## ordered AlTe$_{0.5}$Se$_{0.5}$ (R3m, No. 160), free-standing 2D crystal, number of layers: 3
HSE06@PBE results
calculated E$_{g}$ (direct): 2.310 eV

## CoNiSi (010) surface (Pnma, No. 62), 3.6 Å thick
DFT (PBEsol) results
E$_{vac}$ − E$_{F}$: 4.71 eV